DFT results

With r2SCAN-D4//ωB97X-D3(BJ), we obtain for the gas-phase dissociative electron attachment e⁻ + SnF(NH2)3 → Sn(NH2)3 + F⁻ (remark: not checked against measurements) an Eth (thermochemical, 0 K) of 1.57 eV.
Calculations on the gas-phase DI channel e⁻ + (COF)2 → 2e⁻ + OCFCO⁺ + F (parent molecule: oxalyl fluoride) with ωB97M-V//ωB97X-D3(BJ) yield an Eth (thermochemical, 0 K) of 13.72 eV.
With r2SCAN-D4//ωB97X-D3(BJ), we obtain for the gas-phase dissociative electron attachment e⁻ + BCl3(NCMe) → BCl2(NCMe) + Cl⁻ (NCMe: acetonitrile) (remark: not checked against measurements) an Eth (thermochemical, 0 K) of -0.15 eV.
With CCSD(T)//ωB97X-D3(BJ), we obtain for the process SnFI3(g) + e⁻ → SnFI2(g) + I⁺(g) + 2e⁻ (remark: not checked against measurements) an Eth (thermochemical, 0 K) of 12.58 eV.
With ωB97M-V//ωB97X-D3(BJ), we obtain for the electron-impact fragmentation of CHF2OCH3 gas into the anion CHF2O⁻ and the cation CH3⁺ (parent molecule: difluoromethyl methyl ether) (remark: not checked against measurements) an Eth (thermochemical, 0 K) of 9.94 eV.
With CCSD(T)//ωB97X-D3(BJ), we obtain for the gas-phase dissociative ionization e⁻ + SiF(NCO) → SiF + NCO⁺ + 2 e⁻ (remark: not checked against measurements) an Eth (thermochemical, 0 K) of 16.61 eV.
With r2SCAN-D4//ωB97X-D3(BJ), we obtain for the gas-phase dissociative electron attachment e⁻ + HfCl3(OEt) → HfCl2(OEt) + Cl⁻ (remark: not checked against measurements) an Eth (thermochemical, 0 K) of 1.72 eV.
With CCSD(T)//ωB97X-D3(BJ), we obtain for the gas-phase dissociative ionization e⁻ + MeCpH → C5H5⁺ (SMILES [C]1=CC=CC1) + CH3 + 2 e⁻ (parent molecule: 1-methylcyclopentadiene) (remark: a ground state's spin is unsure) an Eth (thermochemical, 0 K) of 12.88 eV.